First-principles data

r2SCAN meta-GGA predicts that Nb<sub>5</sub>As<sub>6</sub> (P6<sub>3</sub>/mmc, #194) has a mass per unit volume of 7.58 g/cm³, a cohesive energy of 5.09 eV/atom and a DOS at the Fermi level of 0.462 per eV per atom.
HSE06 with spin-orbit coupling gives BiNaTeS (R3m, #160) a computed bandgap energy of 1.07 eV.
r2SCAN meta-GGA predicts that MnOs<sub>2</sub>Si (Fm-3m, #225) has a shear modulus of 158 GPa and an elastic modulus of 402 GPa.
optB86b-vdW gives HfTe5 (Cmcm) a mass per unit volume of 6.80 g/cm³, an E<sub>hull</sub> (compound itself excluded from the hull) of -5 meV per atom and a DOS at the Fermi level of 0.07 per eV per atom. In the lab, HfTe5 (Cmcm) shows a density of 6.858 g/cm³ (X-ray lattice constants).